formula & space group & method & result \\
\hline
tetragonal Ga4RhZn & I4/mcm, No. 140 & DFT (r2SCAN) & bulk modulus B_0 101 GPa \\
monoclinic Cl8Rb2V3 & C2/m, No. 12 & r2SCAN+U+rVV10 & effective mass of electrons along the crystallographic b axis 1.7 m0; electron effective mass along a direction 2° from the reciprocal axis c* 14 m0; electron effective mass at 2° from the a axis 21 m0 \\
cubic AgPtY4 & F-43m, No. 216 & DFT (r2SCAN) & mean atomic volume 26.0 Å³/atom \\
hexagonal La2NiPdSb2 & P-6m2, No. 187 & DFT (r2SCAN) & unscreened intraband plasma energy 1.61 eV; lowest of the three principal unscreened plasma energies 0.79 eV; lowest plasmon energy ħω_pl 12.53 eV; solar absorptivity of the opaque material 53 %; luminous transmittance of a 10 nm thick film 33 %; hyperbolic window width 0.03 eV \\